r2SCAN+rVV10 run on Bi₃₄Ir₃Br₃₇ (space group #1) finished: occupied Br 4p band center relative to the valence band maximum = -2.99 eV
r2SCAN+rVV10 run on CaLaAsS (space group #160) finished: occupied As 4p band center relative to the valence band maximum = -0.93 eV, occupation n_3p per S atom = 5.0, occupied S 3p band center relative to the valence band maximum = -2.85 eV
r2SCAN+U+rVV10 run on Tl₃MnCl₆ (space group #2) finished: occupied Cl 3p band center relative to the valence band maximum = -2.66 eV
r2SCAN+rVV10 run on Ba₂BiInS₅ (space group #36) finished: occupied In 5s band center relative to the valence band maximum = -6.25 eV, occupation n_5p per In atom = 1.6, occupation n_3p per S atom = 5.0, occupied S 3p band center relative to the valence band maximum = -1.81 eV
r2SCAN+rVV10 run on CsRbSiTeSeS (space group C2/m) finished: occupied S 3p band center relative to the valence band maximum = -3.25 eV
r2SCAN+rVV10 run on CsK₂BS₃ (space group #59) finished: occupied S 3p band center relative to the valence band maximum = -1.80 eV
r2SCAN+rVV10 run on ZnGe₂Cl₆ (space group #15) finished: occupied Cl 3p band center relative to the valence band maximum = -2.64 eV
r²SCAN run on Rb2Li3GaS4 (space group Ibam) finished: occupied S 3p band center relative to the valence band maximum = -1.29 eV
r2SCAN+U+rVV10 run on NaSn₂VCl₈ (space group #10) finished: occupied Cl 3p band center relative to the valence band maximum = -2.78 eV
r2SCAN+rVV10 run on RbCuPu₂Se₄ (space group #63) finished: occupied Pu 5f band center relative to the valence band maximum = -0.89 eV, occupation n_4p per Se atom = 4.6, occupied Se 4p band center relative to the valence band maximum = -3.00 eV
r2SCAN+rVV10 run on RbAc2AgS4 (space group Cmcm) finished: occupied Ac 5f band center relative to the valence band maximum = -2.36 eV, occupation n_3p per S atom = 4.8, occupied S 3p band center relative to the valence band maximum = -1.70 eV
r2SCAN+rVV10 run on Tl₃Y₂AcTe₆ (space group #12) finished: occupied Ac 5f band center relative to the valence band maximum = -3.42 eV, occupation n_5s per Te atom = 1.7, occupied Te 5s band center relative to the valence band maximum = -10.95 eV, occupation n_5p per Te atom = 4.5, occupied Te 5p band center relative to the valence band maximum = -2.45 eV
r2SCAN+rVV10 run on CeAg2Cl8 (space group C2/c) finished: occupied Cl 3p band center relative to the valence band maximum = -2.78 eV
r2SCAN+rVV10 run on KIn₃Br₄ (space group #13) finished: occupied Br 4p band center relative to the valence band maximum = -2.85 eV
r2SCAN+U run on Cs₂USeBr₅ (space group #107) finished: occupied Se 4p band center relative to the valence band maximum = -0.41 eV, occupation n_4p per Br atom = 5.3, occupied Br 4p band center relative to the valence band maximum = -2.15 eV
r2SCAN+rVV10 run on SrLaAgSe₂S (space group #63) finished: occupied Se 4p band center relative to the valence band maximum = -1.73 eV, occupation n_3p per S atom = 5.0, occupied S 3p band center relative to the valence band maximum = -2.55 eV
r2SCAN+rVV10 run on Rb₂EuCl₅ (space group #62) finished: occupied Cl 3p band center relative to the valence band maximum = -1.13 eV
r2SCAN+rVV10 run on UTe₄Br₅ (space group #2) finished: occupied Te 5p band center relative to the valence band maximum = -2.60 eV, occupation n_4p per Br atom = 5.3, occupied Br 4p band center relative to the valence band maximum = -2.54 eV
r2SCAN+rVV10 run on RbNaPaS₃ (space group #11) finished: occupied S 3p band center relative to the valence band maximum = -3.30 eV
r2SCAN+rVV10 run on CsCuPaTe₃ (space group #63) finished: occupied Pa 5f band center relative to the valence band maximum = -0.73 eV, occupation n_5s per Te atom = 1.7, occupied Te 5s band center relative to the valence band maximum = -11.24 eV, occupation n_5p per Te atom = 4.6, occupied Te 5p band center relative to the valence band maximum = -2.76 eV
r2SCAN+U+rVV10 run on Tl₂CoI₄ (space group #11) finished: occupied I 5p band center relative to the valence band maximum = -1.49 eV
r²SCAN run on ZnGaAsS (space group #160) finished: occupied As 4s band center relative to the valence band maximum = -10.76 eV, occupation n_4p per As atom = 3.9, occupied As 4p band center relative to the valence band maximum = -2.68 eV, occupation n_3p per S atom = 5.0, occupied S 3p band center relative to the valence band maximum = -3.70 eV
r2SCAN+rVV10 run on LiTlCdSe3 (space group Cm) finished: occupied Se 4p band center relative to the valence band maximum = -1.71 eV
r2SCAN+rVV10 run on HgNpCl3 (space group P-1) finished: occupied Cl 3p band center relative to the valence band maximum = -3.72 eV
r2SCAN+rVV10 run on Ba₄SiAs₄ (space group #218) finished: occupied As 4p band center relative to the valence band maximum = -1.31 eV
r2SCAN+rVV10 run on ZnIn₂SeS₃ (space group #1) finished: occupied Se 4p band center relative to the valence band maximum = -2.02 eV, occupation n_3p per S atom = 4.8, occupied S 3p band center relative to the valence band maximum = -2.34 eV
r2SCAN+rVV10 run on HgAsS2Br (space group P21/m) finished: occupied S 3p band center relative to the valence band maximum = -2.59 eV, occupation n_4p per Br atom = 5.5, occupied Br 4p band center relative to the valence band maximum = -2.44 eV
r2SCAN+rVV10 run on ZrGeTe3Se (space group Cmc21) finished: occupied Te 5s band center relative to the valence band maximum = -11.08 eV, occupation n_5p per Te atom = 4.2, occupied Te 5p band center relative to the valence band maximum = -2.76 eV, occupation n_4p per Se atom = 4.3, occupied Se 4p band center relative to the valence band maximum = -3.51 eV
r2SCAN+rVV10 run on Ag₂Ge₃Te₄ (space group #12) finished: occupied Te 5s band center relative to the valence band maximum = -11.38 eV, occupation n_5p per Te atom = 4.3, occupied Te 5p band center relative to the valence band maximum = -2.88 eV
r2SCAN+rVV10 run on CsNaLaCl₅ (space group #15) finished: occupied Cl 3p band center relative to the valence band maximum = -0.79 eV
r²SCAN run on BaCu₂P₂S₆ (space group #2) finished: occupied S 3p band center relative to the valence band maximum = -3.46 eV
r2SCAN+rVV10 run on AlNb4Te4Se4 (space group F-43m) finished: occupied Te 5p band center relative to the valence band maximum = -2.68 eV, occupation n_4p per Se atom = 4.3, occupied Se 4p band center relative to the valence band maximum = -3.25 eV